Simulation summary

Compound, Symmetry, System, Theory, Remark, Result
intermetallic Pd9NiSn2, P4/mmm, "Pb substituting for Sn, 1 in 4", DFT-PBEsol, "doubtful: the cells may be in different spin or electronic states, so their differences needn't come from the stated change", total magnetic moment per cell 2.165 μ_B
Sc2MnFeCGe2, Cm, "(010) surface, 3.7 Å film", DFT (LDA), doubtful: it includes the strain energy of another functional's geometry, E_surf 2.30 J m-2
intermetallic Ni2AuIn4, -, "slab cut parallel to the (10-11) plane, about 7 Å thick (on the ordered crystal's own axes), with Sn for the outermost In", DFT-HSE06, -, calculated VBM–CBM gap 0.00 eV
intermetallic Mo3Co5, Cmmm, -, PET-OMat-S (machine-learned potential), -, atomic volume 12.3 Å³/atom
Cu2AgAuGa4O8, C2/m, -, DFT-r2SCAN, -, ΔHf -1.44 eV/atom
gallium aluminum sulfide GaAlS3, R32, "neutral S-site vacancy (site 1 of 2), 70-atom cell", DFT-r2SCAN, -, average nearest-neighbor outward relaxation at the defect site -0.092 Å; greatest distance moved by any host atom 1.069 Å
Cu2SnS3, Fdd2, "(010) surface, 5.7 Å film", DFT-HSE06, doubtful: it includes the strain energy of another functional's geometry, E_surf 0.45 J m-2
intermetallic Ta2WMo2, Fmm2, "(010) face, 4.6 Å film", DFT-r2SCAN, -, calculated VBM–CBM gap 0.00 eV
intermetallic Pd7Cu3, C2/m, "neutral Pd-site vacancy (site 1 of 4), 30-atom cell", DFT-r2SCAN, -, average DOS within approximately ±0.4 eV of the Fermi level 0.992 states/eV per atom
Ca2BiSbO6, R3, "Pb substituting for Bi, 1 in 4", PET-OMat-S (machine-learned potential), -, substitutional energy 0.73 eV
aluminum tin sulfide AlSnS2, R-3m, "neutral interstitial C atom, 28-atom cell", DFT-HSE06, -, average DOS within approximately ±0.4 eV of the Fermi level 0.116 states/eV per atom
yttrium scandium aluminum nitride YSc3AlN5, Imm2, -, DFT-r2SCAN, -, atomic volume 11.6 Å³/atom